{"formula": "IGZO (InGaZnO4)", "sg": "No. 10", "case": "N atom occupying an O lattice site next to a missing Zn atom, with its cations ordered, in its lowest form at each charge", "xc": "HSE06", "remark": "the supercell may bias an open shell's anisotropy; not checked against measurements", "strain derivative of the defect formation energy, dE_f/dε, for biaxial tension in the (001) plane, q = -2, E_F at the VBM [meV/%]": -162, "linear coefficient of E_f(ε) for uniaxial stress in the [100] direction, ε > 0 in tension, charge state -2, ε_F at the VBM [meV/%]": -43}
{"formula": "beta-Si3N4", "sg": "P63/m", "case": "Pd on Si's site, in its lowest form at each charge", "xc": "r2SCAN", "remark": "the spin is unsure; the supercell may bias an open shell's anisotropy; not checked against measurements", "dE_f/dε for biaxial strain in the (001) plane, tension positive, q = 0 [meV/%]": -179, "rate of change of the formation energy with uniaxial-stress tensile strain along [100], q = 0, lowest value over orientations [meV/%]": -137, "dE_f/dε for uniaxial stress ∥ [100] (ε > 0 in tension, q = 0, max. over orientations) [meV/%]": 4}